Calculated properties

With rev-vdW-DF2, we obtain for Na3LaAc2Te6 in C2/m, no. 12 (remark: doubtful: it includes the strain energy of another functional's geometry) a formation energy of -1.40 eV/atom.
Calculations on In2AlGaN3As in Cm with DFT (LDA) (remark: doubtful: it includes the strain energy of another functional's geometry) yield a formation energy of -0.36 eV/atom.
With PET-OMat-S (machine-learned potential), we obtain for VCo in Pm-3m a formation energy of -0.09 eV/atom.
With SCAN+rVV10, we obtain for Ba2In3Ge in R-3m, no. 166 a formation energy of -0.58 eV/atom.
Calculations on Ti2VSi2Ge in Cmmm, no. 65 with MACE-MPA-0 (machine-learned potential) yield a formation energy of -0.38 eV/atom.
With rVV10, we obtain for HfV2SSe5 in P3m1 a formation energy of -0.89 eV/atom.
With DFT (r2SCAN), we obtain for Mg2Si2Bi3Sb in C2 a formation energy of 0.05 eV/atom.
With DFT (r2SCAN), we obtain for SrScSn in P4/nmm a formation energy of -0.68 eV/atom.
Calculations on Mg2SiGeSe6 in R3, no. 146 with PET-OMAD-S (machine-learned potential) yield a formation energy of -0.57 eV/atom.
Calculations on WMo2Ni in I4/mmm, no. 139 with RPA@PBEsol (remark: doubtful: it includes the strain energy of another functional's geometry) yield a formation energy of 0.23 eV/atom.
With rVV10, we obtain for AlSnTe3 in P-31m, no. 162 a formation energy of -0.19 eV/atom.
Calculations on Ga6AlP5As2 in R3m, no. 160 with DFT (PBEsol) yield a formation energy of -0.39 eV/atom.
Calculations on Al2Ga2Sb3P in Cmm2, no. 35 with rev-vdW-DF2 yield a formation energy of -0.19 eV/atom.
With vdW-DF-cx, we obtain for TiSi2C3 in P3m1 (remark: doubtful: it includes the strain energy of another functional's geometry) a formation energy of -0.20 eV/atom.
Calculations on CoCN2 (cobalt carbodiimide) in P63/mmc, no. 194 with BLYP (remark: doubtful: it includes the strain energy of another functional's geometry) yield a formation energy of 0.23 eV/atom.
With PET-OMat-S (machine-learned potential), we obtain for Cu2ZnTiS2Se2 in Fmm2, no. 42 a formation energy of -0.67 eV/atom.
With DFT (LDA), we obtain for Ti2Nb2Ru in R-3m, no. 166 (remark: doubtful: it includes the strain energy of another functional's geometry) a formation energy of -0.19 eV/atom.
Calculations on Hf4PtAg in P4/mmm with DFT (r2SCAN) yield a formation energy of -0.45 eV/atom.
With hybrid DFT (HSE06), we obtain for Pd2AgSn in P4/mmm, no. 123 (remark: doubtful: it includes the strain energy of another functional's geometry) a formation energy of -0.46 eV/atom.
With r2SCAN+D3(BJ), we obtain for double perovskite Sr2AlTaO6 in Fm-3m a formation energy of -3.43 eV/atom.
Calculations on CaSn2S3 in P-3m1, no. 164 with MS0 yield a formation energy of -0.97 eV/atom.
With N12, we obtain for Ga4Al3P3Sb4 in R3m (remark: doubtful: it includes the strain energy of another functional's geometry) a formation energy of -0.15 eV/atom.
Calculations on Nb3TiRh2 in P4mm with DFT (PBEsol) yield a formation energy of -0.31 eV/atom.
Calculations on Ta4GaAlC2 in P-6m2, no. 187 with r2SCAN+D3(BJ)-ATM+SOC yield a formation energy of -0.62 eV/atom.
With DFT (PBEsol), we obtain for NbAl in Cm, no. 8 a formation energy of -0.25 eV/atom.
With hybrid DFT (HSE06), we obtain for TaV2S6 in R-3, no. 148 (remark: doubtful: it includes the strain energy of another functional's geometry) a formation energy of -1.08 eV/atom.
Calculations on Cs4Au2PBi in Amm2, no. 38 with DFT (PBEsol) yield a formation energy of -0.44 eV/atom.
Calculations on In2GaAlN2P2 in Amm2 with DFT (r2SCAN) yield a formation energy of -0.31 eV/atom.
Calculations on MgFeF6 in R-3, no. 148 with r2SCAN+rVV10 yield a formation energy of -2.81 eV/atom.
Calculations on InGaPSb in Pmm2 with PET-OMat-S (machine-learned potential) yield a formation energy of -0.15 eV/atom.
With RPA@r2SCAN, we obtain for ScRuNiSn in F-43m a formation energy of -0.53 eV/atom.
Calculations on Rb2NaBaF6 in Fm-3m, no. 225 with DFT (PBEsol) yield a formation energy of -2.66 eV/atom.